PBEsol run on Ir-Co-Al compound IrCo2Al [No. 71], -0.5% strain applied along the [100] axis (remark: doubtful: the average over energy may be far from the value at the Fermi level itself, and can even change the other way) finished: density of states N(E) averaged over approximately EF ± 0.2 eV = 1.042 states/eV per atom
PBEsol run on CoFe [R-3m] (remark: doubtful) finished: density of states N(E) averaged over approximately EF ± 0.2 eV = 1.259 states/eV per atom, electron spin polarization in an energy window around EF = -35.14 %
PBEsol run on hafnium zirconium silicide (HfZrSi3) [No. 9], (001) biaxial strain, ε = -3.6% finished: density of states N(E) averaged over approximately EF ± 0.2 eV = 0.456 states/eV per atom
PBEsol run on V3Mo2N5 [R-3m] finished: density of states N(E) averaged over approximately EF ± 0.2 eV = 0.723 states/eV per atom
PBEsol run on K2TaCl6 [Fm-3m] finished: density of states N(E) averaged over approximately EF ± 0.2 eV = 0.692 states/eV per atom
PBEsol run on CaPt2Cd [Fm-3m] (remark: doubtful) finished: density of states N(E) averaged over approximately EF ± 0.2 eV = 0.425 states/eV per atom
rev-vdW-DF2 run on Sn4C3Ge [Amm2] finished: density of states N(E) averaged over approximately EF ± 0.2 eV = 0.071 states/eV per atom
revPBE run on SiTa [No. 194] finished: density of states N(E) averaged over approximately EF ± 0.2 eV = 0.451 states/eV per atom, avg. Fermi velocity vF = 5.520 10⁵ m/s
PBEsol run on praseodymium cuprate (Pr2CuO4) [No. 139], strained +3.6% in shear between [100] and [001] finished: density of states N(E) averaged over approximately EF ± 0.2 eV = 1.934 states/eV per atom, electron spin polarization in an energy window around EF = 96.32 %, maximum site-projected spin moment = 1.687 μ_B, total energy per atom referenced to zero strain = 2.080 meV/atom, shear component of the stress tensor = 1.437 GPa; vs observed: unstrained Pr2CuO4 (I4/mmm): ordered moment = 0.4 μB (for Cu, neutron scattering)
r²SCAN run on zirconium vanadium nitride (ZrVN2) [No. 123] finished: density of states N(E) averaged over approximately EF ± 0.2 eV = 0.427 states/eV per atom, avg. Fermi velocity vF = 4.215 10⁵ m/s
AM05 run on hafnium tungsten nitride (HfWN) [No. 8], strained +3.38% in shear between [100] and [001] finished: density of states N(E) averaged over approximately EF ± 0.2 eV = 0.341 states/eV per atom
PBEsol run on SnGeSi3 [R3m] finished: density of states N(E) averaged over approximately EF ± 0.2 eV = 0.055 states/eV per atom
r²SCAN run on D022 VAl3 [I4/mmm] finished: density of states N(E) averaged over approximately EF ± 0.2 eV = 0.214 states/eV per atom, avg. Fermi velocity vF = 2.033 10⁵ m/s
MS2 run on zinc blende gallium bismuthide, -0.8% strain applied along the [001] axis (remark: doubtful: the k-mesh, or the interpolation on it, may be too coarse) finished: density of states N(E) averaged over approximately EF ± 0.2 eV = 0.099 states/eV per atom
MS2 run on Zr-Ni compound ZrNi [No. 123], P = 7.5 GPa finished: density of states N(E) averaged over approximately EF ± 0.2 eV = 1.034 states/eV per atom, avg. Fermi velocity vF = 4.714 10⁵ m/s
LDA run on Sc-Ag-Al compound ScAg2Al [No. 225] finished: density of states N(E) averaged over approximately EF ± 0.2 eV = 0.414 states/eV per atom, avg. Fermi velocity vF = 6.017 10⁵ m/s